Q: What does PBEsol give for neutral antisite Sc on the La sublattice in LaScCu4 [P6/mmm, No. 191] (24-atom cell, from the pure elements)?
A: The defect formation enthalpy ΔH_f is 0.55 eV.

Q: What does r2SCAN give for Ta2V2Cr3W5Mo4 [I-42m, No. 121]?
A: The mass density is 13.36 g cm⁻³, the average nearest-neighbour interatomic distance is 2.668 Å, the a-axis lattice constant is 6.202 Å, the cell parameter along the c axis is 12.43 Å, the average distance from W to its 8 nearest neighbors is 2.689 Å and the average distance from Cr to its 8 nearest neighbors is 2.685 Å.

Task: estimate the HSE06+D3(BJ) result for a neutral Mo self-interstitial in Ta3MoS7Se [R3m, No. 160] (36-atom cell, from the pure elements) (remark: doubtful: it includes the strain energy of another functional's geometry).
Answer: defect formation enthalpy ΔH_f 1.01 eV

Q: What does r2SCAN give for Fe incorporated on the Si sublattice in D88 Zr5Si3 (1 in 12)?
A: The ΔE_sub is 2.94 eV.

Task: estimate the r2SCAN result for a neutral vacant Zn site in ZnPVO5 [C2/c, No. 15] (32-atom cell, from the pure elements).
Answer: defect formation enthalpy ΔH_f 1.16 eV

Task: estimate the HSE06 result for the (010) surface of NiTi [Pnma] (4.1 Å film).
Answer: near-Fermi-level density of states (DOS, window half-width ≈ 0.2 eV) 0.669 states/eV per atom

Task: estimate the HSE06 result for a neutral vacant Sn site (next to 6 Te) in Sn2AsTe [P-3m1, No. 164] (36-atom cell, from the pure elements) (remark: doubtful: it includes the strain energy of another functional's geometry).
Answer: defect formation enthalpy ΔH_f 0.39 eV

Q: What does optB88-vdW give for Nb incorporated on the Ta sublattice in C15 TaV2 (1 in 8) (remark: doubtful: it includes the strain energy of another functional's geometry)?
A: The ΔE_sub is 0.16 eV.

Q: What does HSE06 give for the Mg2Sc2MnS6 (1 1 0) surface [C2/m, No. 12] (5.2 Å film)?
A: The EA is 3.49 eV.

Q: What does HSE06 give for Cu substituting for Ni in Rb2NiF4 [I4/mmm] (1 in 4) (remark: doubtful)?
A: The calculated widest gap in the density of states around E_F is 3.976 eV.

Task: estimate the PET-OMat-S (machine-learned potential) result for Rb2LiCoCl6 [P-3m1, No. 164].
Answer: wavenumber of the lowest-lying optical phonon at the Brillouin zone centre (negative if imaginary) 45.56 cm^-1

Task: estimate the MACE-MPA-0 (machine-learned potential) result for Ba9Bi2AsO3 [P-3m1, No. 164].
Answer: B_0 29 GPa